Computed values

WC predicts that Ta₂CrFe₃ in R3̄m has an electronic density of states near the Fermi level (within about 0.4 eV) of 1.230 states/eV per atom, a spin polarisation near the Fermi level of -12.94 % and a maximum local spin moment of 0.726 μB.
DFT-PBEsol predicts that an O substitutional on N in RhCo₃N in Pm3̄m (sublattice concentration 1/8) has an electronic density of states near the Fermi level (within about 0.4 eV) of 1.217 states/eV per atom, a spin polarisation near the Fermi level of -49.25 %, a total spin moment m_s of the cell of 46.22 μB and a maximum local spin moment of 1.604 μB.